[HSE06 ΔSCF on r²SCAN geometries] amorphous GaZnO_x (Ga/Zn = 1/5), O atom (neighbours Zn at 1.88 Å (which has 3 O), Zn at 1.96 Å (4 O), Zn at 2.00 Å (4 O), Zn at 2.08 Å (4 O)), quenched, defect-free, sample ID 4 (remark: not checked against measurements; a learned potential made the glass): ΔE_B(O 1s) with respect to the pristine-film O average = 0.32 eV
[r²SCAN ΔSCF on r²SCAN+rVV10 geometries] hydroxylated monoclinic HfO₂ (-111) facet with 2.3 terminal OH and 2.3 μ-OH groups per nm², O atom (in C3H7AlO; bonded to C and Al, and to Hf of the surface) of the adsorbed product of the step O-H* + O-AlMe(OiPr)* → (O)2Al(OiPr)* + CH4 (earlier: AlMe2(OiPr) monomer binds at O-H and loses Me as CH4), θ = 0.76 nm⁻² (remark: not checked against measurements; the product may have lower forms): O 1s core-level shift with respect to O bound to C and Al in gaseous dimethylaluminum isopropoxide = -0.12 eV, initial-state part of the O 1s shift (relative to O bonded to C and Al in gaseous AlMe2(OiPr)) = 1.17 eV, final-state (screening) part of the O 1s shift (relative to O bonded to C and Al in gaseous AlMe2(OiPr)) = -1.29 eV
[LAK ΔSCF on r²SCAN geometries] amorphous InGaO_x (In/Ga = 1/1), O atom (neighbours Ga at 1.83 Å (which has 4 O), In at 2.06 Å (5 O), In at 2.26 Å (5 O); 3.36 Å from the defect) at an O vacancy with one H 3.7 Å away (charge -1; as H on metal; the missing O was bonded to 1 In and 2 Ga; the metals nearest to the vacant site are In at 1.5 Å, In at 2.0 Å, In at 2.4 Å, In at 3.3 Å and Ga at 3.3 Å) (remark: not checked against measurements; a learned potential made the glass; it may ionize in a larger cell; metals trap two of the electrons, and in HSE06 such forms are almost never as stable as charge +1; without the cell's charged background, about 0.2 eV higher per unit of positive charge): ΔE_B(O 1s) with respect to the pristine-film O average = -0.37 eV
[PBEsol ΔSCF on r²SCAN+rVV10 geometries] bare hexagonal La2O3(0001), O atom (bonded to H and C, and to La of the surface; donating an H bond to O) of intact adsorbed acetylacetone (enol), coverage 0.83 per nm² (remark: not checked against measurements; at best metastable, as a reacted form is lower; a little less sure, as it converged slowly): core-level O 1s binding-energy shift relative to O bonded to H and C in gaseous Hacac = -1.99 eV